amorphous phase of In-Ga-Zn-O with 1:1:2 cation stoichiometry, Zn atom (neighbours O at 1.88, 1.88 and 1.97 Å; nearest metal Zn at 2.84 Å; 2.76 Å from the defect) at an O vacancy (charge +2; the missing O was bonded to 1 In and 3 Zn; nearest metals In at 2.1 Å, Zn at 2.3 Å, Zn at 2.5 Å, Zn at 2.8 Å and Ga at 3.4 Å) by LAK ΔSCF on r²SCAN geometries (remark: not checked against measurements; a learned potential made the glass; without the cell's charged background, about 0.2 eV higher per unit of positive charge) => Zn 2p core-level binding energy shift relative to the Zn average in the defect-free film 0.66 eV
amorphous SiO2 surface bearing 4.1 OH groups per nm², reaction O-H* + Ru(C6H6)(chd) → O-Ru(C6H6)(chd·H)* (Ru(C6H6)(chd) = (benzene)(1,3-cyclohexadiene)ruthenium) at a full inhibitor layer of (dimethylamino)trimethylsilane (bound by SiMe3(NMe2) + H* → SiC3H9* + C2H7N; 2.8 per nm²), less one molecule per cell,, surface cell area 1.45 nm² by ωB97M-V//r²SCAN+rVV10 (remark: not checked against measurements; an unconfirmed saddle; one patch of a glass that a learned potential made; the slab has a lower form) => apparent barrier (transition state vs. separated reactants) 0.55 eV, E_TS − E_IS, with the adsorbed state as initial state (IS) 1.37 eV, shift of the transition-state energy by the inhibitor, inhibited less uninhibited surface, each at its best site 0.87 eV
Zr(NEtMe)4 adsorbed on a free monolayer of WSe2, coverage 0.66 per nm², intact by rev-vdW-DF2//r²SCAN+rVV10 (remark: not checked against measurements) => adsorption energy, negative when adsorption is favourable -0.81 eV
tBuCOOH adsorbed on bare θ-TaN(0001), ending in Ta, coverage 1.12 per nm², intact by r²SCAN+rVV10 (remark: the surface is metastable, as it has a lower form; at best metastable, as a reacted form is lower in r2SCAN+rVV10) => length of the shortest adsorbate-to-surface O-Ta bond 2.11 Å, length of the shortest adsorbate-to-surface C-Ta bond 2.20 Å, largest change in d(C–O) from the free to the adsorbed molecule 0.321 Å
orthorhombic zirconium monosilicide (ZrSi) [No. 63], off-center O on Si's site by r²SCAN + defect scattering theory (remark: not checked against measurements) => orientationally averaged specific residual resistivity (dilute limit) 31.2 μΩ cm per at.%, specific residual resistivity along the a axis (dilute limit) 36.0 μΩ cm per at.%, residual resistivity increase per at.% of defects along [010], dilute limit 34.1 μΩ cm per at.%, residual resistivity increase per at.% of defects along [001], dilute limit 23.5 μΩ cm per at.%
adsorbate-free Cu (111) facet, C atom (in C2H6Si; bonded to 3 H and Si; one of 2 alike) of the adsorbed product of the step SiMe3* → SiMe2* + Me* (earlier: SiMe3(NMe2) dissociates at its bond to NMe2), θ = 1.14 nm⁻² by r²SCAN+rVV10 (remark: the product may have lower forms) => shortest C–H bond 1.09 Å, longest C–H bond length 1.10 Å, r(C-Si) 1.89 Å, vertical offset Δz from the highest non-H atom of the pre-adsorption surface 3.1 Å
rutile (101) TiO2/SiO2 SL, bilayer period of 1 + 3 cation planes, mechanically free, symmetry P21 by PBEsol (remark: not checked against measurements) => frequency of the lowest optical mode at Γ in the 48-atom cell without LO-TO splitting 96 1/cm, highest long-wavelength optical phonon frequency (48-atom cell, no longitudinal-transverse splitting) 922 1/cm
β-silicon nitride, titanium in an interstitial position, total spin moment of 1 μB in the -1 charge state and 0 μB in the -2 charge state by HSE06 (remark: one charge is never the lowest (negative U)) => mass-weighted lattice relaxation ΔQ between the -1 and -2 charge states 2.12 amu^½ Å, largest atomic displacement between the -1 and -2 charge states 0.19 Å
MnP-type PdSi [Pnma], (111) top surface, current along [1-10], single crystal with fully diffuse surfaces by r²SCAN + a Boltzmann size-effect model (remark: not checked against measurements; its bulk resistivity comes from a calculation that missed its lab check) => electrical resistivity at T = 295 K for a square cross-section interconnect line with 5 nm width 35.9 micro-ohm cm, electrical resistivity at T = 295 K for a square cross-section interconnect line with 10 nm width 24.2 micro-ohm cm, electrical resistivity at T = 295 K for a square cross-section interconnect line with 20 nm width 18.5 micro-ohm cm
HI* + O* → OH* + I* over Ru(0001) at an O precoverage of 11.8 per nm², supercell area of 1.02 nm² by harmonic transition-state theory on RPBE//rev-vdW-DF2 => log10 of the site-normalized forward rate constant in s⁻¹ at unit coverages, 200 °C 9.2, log10 of the site-normalized forward rate constant in s⁻¹ at unit coverages, 300 °C 9.7, log10 of the site-normalized forward rate constant in s⁻¹ at unit coverages, 400 °C 10.1, log10(k_rev/s⁻¹) at 300 °C, per site at unit coverages 1.1
B3 aluminum antimonide, substitutional germanium impurity at the antimony site, -1 charge state, excluding phonon scattering by free carriers by PBEsol (partly with r²SCAN force constants) + T-matrix and Boltzmann transport (remark: the same calculation in r2SCAN missed its lab check on dopants that give free carriers; the defect's scattering is probably a little low) => phononic thermal conductivity at 300 K with 1 × 10¹⁷ defects per cubic centimeter 40.8 W m⁻¹ K⁻¹, phononic thermal conductivity at 300 K with 1 × 10¹⁸ defects per cubic centimeter 40.6 W m⁻¹ K⁻¹, 300 K lattice thermal conductivity at a defect density of 1E19 cm-3 39.5 W m⁻¹ K⁻¹, lattice thermal conductivity at 300 K for a defect concentration of 1 × 10²⁰ cm⁻³ 32.7 W m⁻¹ K⁻¹, 300 K lattice thermal conductivity at a defect density of 1E21 cm-3 17.2 W m⁻¹ K⁻¹
titanium-doped HfO2 in the polar Pca2_1 phase, Ti on 6.25% of cation sites, (111) thin film under +1% epitaxial strain, equal biaxial, one Hf30Ti2O64 SQS supercell, single-domain, Cartesian 1 along the longest lattice vector of the polar cell, 3 along +P with fluorite as the zero of polarization by LDA (remark: not checked against measurements) => effective piezoelectric coefficient d33,f of a clamped film along the film normal -0.59 pm/V
interstitial O in non-crystalline In-Zn oxide of metal ratio In:Zn = 5:1, at a site where it rests at charge 0 as a peroxide ion, with O bonded to Zn at 2.05 Å, In at 2.30 Å, In at 2.37 Å, and O bonded to In at 2.12 Å, In at 2.23 Å, In at 2.39 Å by HSE06 (remark: a learned potential made the glass; not checked against measurements, and a related check on crystals missed; a single hole may be bound too weakly; one site in one model; includes a lasting rearrangement of the glass) => effective U of the defect 0.64 eV
monoclinic HfO2 [P21/c], interstitial Ir, net spin 0 μB at charge +1 and 1 μB at charge 0 by r2SCAN (remark: one charge is never the lowest (negative U); such values missed their lab check) => energy released on relaxing charge state +1 from the equilibrium geometry of charge state 0 to its own 1.92 eV, Huang–Rhys S of the final charge state +1 after a vertical transition at the geometry of charge state 0 84, effective phonon energy at charge +1, +1/0 configuration coordinate 20 meV, effective phonon energy at charge 0, +1/0 configuration coordinate 18 meV
reaction Rh(acac)(CO)2* → Rh(CO)2* + acac* on Rh(111) precovered with 23.5 B per nm², 1.57 nm² cell, acac: acetylacetonate by harmonic transition-state theory on RPBE//rev-vdW-DF2 (remark: the surface itself rearranges; the layer has a lower arrangement that the search missed; the saddle has no imaginary mode on a rigid slab; the search may have missed a lower arrangement of the layer; may be too fast, as any rise to the separated fragments isn't counted) => log10 of the forward rate constant in s⁻¹ at 200 °C -6.9, log10 of the forward rate constant in s⁻¹ at 300 °C -3.4, log10 of the forward rate constant in s⁻¹ at 400 °C -1.0
fivefold site of ScF3(100), reaction Sc* + F* + HI(g) → ScI* + HF(g) at a top Sc atom (originally bonded to 5 F), 1.62 nm² supercell by rev-vdW-DF2//r²SCAN+rVV10 (remark: not checked against measurements) => reaction energy of ligand uptake 0.13 eV
gas-phase insertion reaction of SiH2 with Ti(CH3)Cl3 giving Ti(SiH2Cl)(CH3)Cl2 by transition-state theory with Eckart tunneling on ωB97M-V//ωB97X-D3(BJ) (remark: this method missed its lab check on rates; in ωB97M-V at 300 °C it's limited by collisions, so only an upper bound; overstated, as the saddle lies below the reactants; may be far slower at low pressure) => log₁₀[k_∞(100 °C)/(cm³ molec⁻¹ s⁻¹)] -9.4, log₁₀[k_∞(200 °C)/(cm³ molec⁻¹ s⁻¹)] -9.3, log₁₀[k_∞(300 °C)/(cm³ molec⁻¹ s⁻¹)] -9.3, log₁₀[k_∞(400 °C)/(cm³ molec⁻¹ s⁻¹)] -9.2
Ti(CH3CH(CH3)O)* on Si/Ti-terminated Ti5Si3(0001) by optB88-vdW//rev-vdW-DF2 (remark: the same calculation in rev-vdW-DF2 missed its lab check; the program warned about an electronic state) => formation energy w.r.t. Ti(s) + CH4(g) + H2O(g) + H2(g) -0.31 eV
Ir(CH3)(CO)3(ads) → Ir(CO)3(ads) + CH3(ads) on mixed-terminated (Al/Ir) IrAl(110) by harmonic transition-state theory on rev-vdW-DF2 (remark: this method missed its lab check on barriers) => log10 of the forward rate constant in s⁻¹ at 200 °C 2.8, log10 of the forward rate constant in s⁻¹ at 300 °C 4.6, log10 of the forward rate constant in s⁻¹ at 400 °C 5.9, log10(k_rev/s⁻¹) at 300 °C, per site at unit coverages 1.9
amorphous phase of In-Ga-Zn-O with 3:2:1 cation stoichiometry, O atom (bonded to 3 Ga; 3.87 Å from the defect) at interstitial H (charge -1; as a hydroxyl; nearest metals Ga at 2.3 Å, Zn at 2.5 Å, Ga at 2.6 Å, In at 2.8 Å and In at 2.8 Å) by LAK on r²SCAN geometries (remark: such values missed their lab check; a learned potential made the glass; metals trap two of the electrons, and in HSE06 such forms are almost never as stable as charge +1; includes a lasting rearrangement of the glass) => ¹⁷O quadrupole coupling constant (C_Q) 4.40 MHz
gas-phase ligand exchange IrCp(CO)2 + AlH3 → IrH(CO)2 + AlH2Cp by PBE0-D3(BJ) on a saddle from the learned potential OrbMol-v2 (remark: not checked against measurements; DFT didn't confirm this saddle) => TS electronic energy relative to the isolated reactants (singlet surface, step 2 of 2) -60.0 kJ mol⁻¹
gas-phase reaction GeCl3(NHiPr) → GeHCl3 + HN=CMe2 by PBE0-D3(BJ) (remark: not checked against measurements) => one-step enthalpic barrier at 298 K 253.6 kJ mol⁻¹, one-step entropy change on activation at 298 K and 1 bar -8 J/(mol K)
scandium-doped wurtzite GaN (50% of cation sites), (0001) film, 0% epitaxial strain, one Ga24Sc24N48 SQS supercell by PBEsol (remark: not checked against measurements) => ε_11^S (static, ⊥ c) 11.73, static dielectric constant along c at fixed strain 16.47
second transition state in the aqueous cleavage of the Si-N bond of Si(OH)3-NH2 (a cluster model of silicon nitride) by HF with acetic acid, 3 further explicit waters, etchant at 1 mol/L, its parts already together, associative path; at this point: Si-N breaks by B3LYP-D4/C-PCM => r(Si–N_leaving) 2.791 Å, unsigned wavenumber of the imaginary mode 91 1/cm